PET-OMAD-S (machine-learned potential) predicts that Ag1 Pt8(100) surface (I4/mmm) (20.2 Å film) has a surface energy of 1.86 J/m².
DFT-r2SCAN predicts that Cu2 Ni3 Ru2(11-20) surface (R-3m) (5.2 Å film) has a surface energy of 2.35 J/m².
DFT-r2SCAN predicts that B1 In1 P2(11-20) surface (P3m1) (7.2 Å film) has a surface energy of -0.02 J/m².
DFT-r2SCAN gives perovskite rubidium copper trifluoride(100) surface (I4/mcm) (11.8 Å film) a surface energy of 0.40 J/m².
PET-OMat-S (machine-learned potential) gives Ge2 Ir1 Mg4 Rh1(11-20) surface (P-6m2) (6.4 Å film) a surface energy of 1.06 J/m².
DFT-r2SCAN gives Ge2 Pd2 Sr1(100) surface (I4/mmm) (6.6 Å film) a surface energy of 0.98 J/m².
SevenNet-l3i5 (machine-learned potential) predicts that the (10-11) surface of α-Ti (P63/mmc) (6.6 Å film) has a surface energy of 1.19 J/m². Experiment gives Ti (P63/mmc) a mean surface energy of 1.7 J/m².
HISS gives Al2 Ga2 In1 P5(010) surface (Cm) (7.8 Å film) (remark: doubtful: it includes the strain energy of another functional's geometry) a surface energy of 0.94 J/m².
DFT-HSE06 gives Au1 Fe1 Pd3(001) surface (C2/c) (4.5 Å film) (remark: doubtful: it includes the strain energy of another functional's geometry) a surface energy of 1.18 J/m².
DFT-r2SCAN gives Ag2 Te3(001) surface (Immm) (14.9 Å film) a surface energy of 0.22 J/m².
DFT-PBEsol predicts that Al8 In1(001) surface (I4/mmm) (6.0 Å film) has a surface energy of 0.99 J/m².
BEEF-vdW gives Bi1 Cu1 Zn1(110) surface (F-43m) (10.9 Å film) (remark: doubtful: it includes the strain energy of another functional's geometry) a surface energy of 0.47 J/m².
DFT (LDA) predicts that Al2 Sc1(11-20) surface (P6/mmm) (11.1 Å film) (remark: doubtful: it includes the strain energy of another functional's geometry) has a surface energy of 1.54 J/m².
HISS gives Al5 Mo1 Ru6(001) surface (Immm) (12.7 Å film) (remark: doubtful: it includes the strain energy of another functional's geometry) a surface energy of 2.61 J/m².
HSE03 gives Al5 Ba1 Sc4(101) surface (P4/mmm) (13.6 Å film) (remark: doubtful: it includes the strain energy of another functional's geometry) a surface energy of 1.21 J/m².
PBEsol+SOC gives Ni1 Ti2(001) surface (I4/mmm) (14.4 Å film) (remark: doubtful: it includes the strain energy of another functional's geometry) a surface energy of 2.63 J/m².